Relaxed structures from a DFT study of these cases:
- an O vacancy with added N near the interface of GeO2 on Ge(001)
- an O vacancy near the interface of GeO2 on Ge(001)

They can include metastable forms and reference structures, such as a clean host or a free molecule. Learned potentials proposed many of the starting structures, and made any amorphous part.

A periodic cell (Ge124H6NO62, net moment 1 μB), relaxed in HSE06:
193
Lattice="11.3532 0 0 0 11.3532 0 0.4811 -0.3806 28.5721" pbc="T T T"
O 4.999 4.846 0.147
H 4.323 9.305 0.074
O 5.802 0.549 0.571
O 8.578 8.235 0.82
O 3.153 2.825 0.861
H 11.156 5.427 1.036
Ge 7.202 1.35 1.322
Ge 2.024 7.426 1.292
Ge 9.763 9.473 1.332
Ge 1.965 1.646 1.462
Ge 4.273 4.026 1.534
Ge 10.184 4.36 1.54
Ge 3.851 9.165 1.505
Ge 7.45 7.111 1.663
Ge 0.189 8.386 2.667
Ge 3.041 11.172 2.727
Ge 8.595 11.182 2.666
Ge 0.171 2.743 2.768
Ge 5.907 2.772 2.837
Ge 2.933 5.631 2.761
Ge 5.729 8.347 2.867
Ge 8.735 5.59 3.033
Ge 10.063 1.254 4.098
Ge 4.482 1.246 4.172
Ge 1.543 4.19 4.204
Ge 1.513 9.866 4.16
Ge 7.178 9.85 4.183
Ge 7.253 4.156 4.319
Ge 4.389 6.901 4.285
Ge 10.211 7.037 4.276
Ge 3.013 2.716 5.54
Ge 8.701 2.679 5.607
Ge 2.953 8.413 5.587
Ge 8.669 8.448 5.576
Ge 0.102 11.244 5.598
Ge 5.806 5.532 5.715
Ge 0.192 5.574 5.695
Ge 5.846 11.245 5.67
Ge 1.561 1.322 6.971
Ge 10.092 4.127 7.037
Ge 7.264 7.013 7.013
Ge 4.392 9.809 7.024
Ge 7.279 1.3 7.065
Ge 4.388 4.091 7.071
Ge 1.601 6.995 7.081
Ge 10.058 9.836 7.051
Ge 2.967 -0.104 8.4
Ge 0.171 2.719 8.442
Ge 8.662 5.571 8.416
Ge 5.832 8.403 8.443
Ge 8.669 -0.111 8.499
Ge 5.838 2.701 8.468
Ge 3.001 5.552 8.486
Ge 11.489 8.4 8.452
Ge 4.382 1.285 9.848
Ge 7.251 4.168 9.841
Ge 1.577 9.825 9.836
Ge 10.117 1.31 9.886
Ge 1.566 4.127 9.892
Ge 4.44 6.975 9.883
Ge 10.067 6.97 9.865
Ge 7.231 9.815 9.893
Ge 8.692 2.781 11.246
Ge 5.765 -0.133 11.278
Ge 11.536 -0.139 11.279
Ge 2.999 2.703 11.299
Ge 5.837 5.538 11.299
Ge 11.489 5.556 11.284
Ge 3.009 8.424 11.261
Ge 8.654 8.384 11.298
Ge 7.195 1.373 12.563
Ge 1.581 7 12.645
Ge 1.612 1.242 12.717
Ge 4.402 4.137 12.728
Ge 10.091 4.154 12.74
Ge 7.227 6.963 12.721
Ge 10.12 9.795 12.685
Ge 4.372 9.82 12.766
Ge 8.615 -0.048 13.888
Ge 5.821 2.688 14.12
Ge 11.554 2.68 14.076
Ge 2.959 5.585 14.096
Ge 5.782 8.358 14.147
Ge 11.568 8.371 14.131
Ge 8.67 5.601 14.159
Ge 2.977 -0.137 14.264
Ge 7.304 9.853 15.318
Ge 10.053 1.241 15.362
Ge 1.604 4.105 15.493
Ge 7.234 4.135 15.506
Ge 4.497 1.241 15.641
Ge 4.277 7.018 15.614
Ge 10.16 6.963 15.577
Ge 1.553 9.754 15.716
Ge 9.162 8.957 16.581
Ge 10.893 10.766 16.72
Ge 8.913 2.873 16.768
Ge 3.311 3.009 16.901
Ge 11.328 5.255 16.89
Ge 5.675 5.422 16.914
Ge 6.008 11.119 16.898
O 10.046 4.107 17.268
Ge 2.956 8.388 17.288
O 4.478 4.216 17.462
H 6.893 0.634 17.791
N 6.474 6.544 18.017
H 0.557 5.602 18.24
O 8.457 8.948 18.209
O 8.439 2.163 18.319
O 10.838 0.137 18.35
O 2.52 2.465 18.387
Ge 4.704 9.719 18.407
O 2.079 7.404 18.547
O 10.672 7.507 19.32
O 3.972 11.084 19.264
O 6.796 3.96 19.563
O 5.506 8.742 19.641
O 1.137 9.704 19.648
Ge 6.386 7.22 19.684
Ge 9.211 8.43 19.687
Ge 8.272 3.033 19.814
Ge 0.958 7.976 19.776
Ge 11.132 10.776 19.905
Ge 2.651 2.978 20.047
O 9.698 3.962 20.147
O 3.898 4.173 20.233
O 7.964 7.511 20.445
O 1.175 3.778 20.482
O 9.786 9.846 20.545
Ge 5.54 4.441 20.704
Ge 4.004 0.24 20.917
O 5.676 6.159 20.915
O 11.605 0.684 20.971
O 2.939 1.601 21.068
O 8.048 1.94 21.149
O 5.63 0.703 21.341
Ge 10.999 3.876 21.3
O 1.227 7.558 21.448
O 3.525 10.259 21.915
Ge 6.587 1.935 22.105
O 10.908 5.391 22.111
O 5.891 3.537 22.155
Ge 11.315 1.071 22.645
O 10.731 2.705 22.552
O 5.685 8.423 22.591
Ge 0.424 6.722 22.767
Ge 4.438 9.514 23.192
O 10.16 -0.048 23.253
O 10.445 7.537 23.603
O 1.357 1.01 23.687
O 6.983 1.559 23.742
O 3.432 2.905 23.67
O 7.701 6.419 23.699
Ge 6.116 7.177 23.761
O 1.714 6.283 23.862
O 4.669 6.156 23.96
H 3.935 3.619 24.072
O 3.246 8.641 24.119
O 5.061 10.829 24.154
Ge 3.188 6.952 24.543
Ge 6.585 0.128 24.642
Ge 2.126 2.268 24.619
Ge 9.233 6.716 24.594
O 7.953 10.401 24.589
Ge 9.558 -0.271 24.881
O 0.978 3.542 24.906
O 10.034 5.249 25.116
O 6.041 8.22 25.174
O 10.445 9.789 25.622
H 9.545 1.006 25.697
Ge 11.226 4.316 25.989
O 8.726 7.615 26.017
O 2.803 1.552 26.057
O 6.441 0.669 26.297
O 3.071 6.702 26.27
Ge 7.093 8.002 26.527
O 1.678 10.243 26.47
O 10.371 3.021 26.808
O 0.486 7.765 26.948
Ge 11.534 9.472 26.914
Ge 2.664 0.17 27.089
O 0.836 5.129 27.209
O 6.402 6.602 27.293
Ge 1.739 6.631 27.427
O 6.893 9.444 27.489
O 4.202 10.78 27.452
Ge 5.94 10.93 27.547
O 8.1 4.329 27.692
Ge 9.353 3.22 28.228
O 1.798 0.643 28.528
Ge 6.942 5.41 28.45
O 10.84 9.921 28.458
O 8.624 1.649 28.559
